Calculated properties

## C6H3Cl2NO2 (P2_1/m)
r2SCAN+D3(BJ) results
calculated direct gap E_g,dir: 2.593 eV

## SnHg4SeTe4 (Imm2)
DFT-HSE06 results
calculated direct gap E_g,dir: 1.135 eV
directional harmonic mean hole mass ⟨1/m_h*⟩⁻¹: 1.481 m_e

## CdZrO3 (Pnma), at 5 GPa
optB88-vdW results
calculated direct gap E_g,dir: 2.756 eV

## Bi2WO6 (Aea2), -4.5% biaxial strain in the (001) plane, other dimensions held
DFT-HSE06 results
calculated direct gap E_g,dir: 3.073 eV
total energy per atom referenced to zero strain: 38.00 meV/atom
avg. in-plane stress (+ = tension): -10.69 GPa

## AgAuCl4 (C2/m), +4.5% uniaxial strain along [001], other dimensions held
HSE06+D3 results
calculated direct gap E_g,dir: 2.317 eV
total energy per atom referenced to zero strain: 3.291 meV/atom
uniaxial tensile stress (negative in compression): 0.927 GPa

## CaCd5Se6 (C2/m), on the lattice of CaMg5Se6
DFT-PBEsol results
calculated direct gap E_g,dir: 0.462 eV

## Pb4SnSe2Te3 (Imm2), +3% biaxial strain in the (010) plane
DFT-HSE06 results
calculated direct gap E_g,dir: 0.927 eV
total energy per atom referenced to zero strain: 12.45 meV/atom
avg. in-plane stress (+ = tension): 1.994 GPa

## BaSrBi4O12 (C2/m), -1.6% biaxial strain in the (001) plane
DSH results
calculated direct gap E_g,dir: 3.839 eV